First-principles data

1. In3GaTeSe3 (space group Cm, monoclinic): r²SCAN+D3(BJ) (remark: doubtful: it includes the strain energy of another functional's geometry) configurational energy relative to the ordered Pm structure containing 39% unlike pairs 3.900 meV/atom